According to r2SCAN+rVV10, SrRbBr2Cl (Cmcm, orthorhombic) has a C44 of 10.5 GPa, a C55 of 7.3 GPa and a C66 of 14.8 GPa. According to DFT (r2SCAN), Ga2NiLa (Cmmm, orthorhombic) has a per-atom electron population of the occupied Ga(4s) states of 1.1, an EF-referenced center of mass of the occupied Ga 4s partial DOS of -6.39 eV, a per-atom electron population of the occupied Ga(4p) states of 2.3 and an EF-referenced center of mass of the occupied Ga 4p partial DOS of -2.52 eV. According to r2SCAN+rVV10, C9H16N3O2P (P21, monoclinic) has a calculated min. direct gap of 4.27 eV. At the r2SCAN+rVV10 level, Bi3La3Ca2 (P63/mcm, hexagonal) shows a closest La–Bi contact distance of 3.26 angstrom and a closest Ca–Bi contact distance of 3.38 angstrom.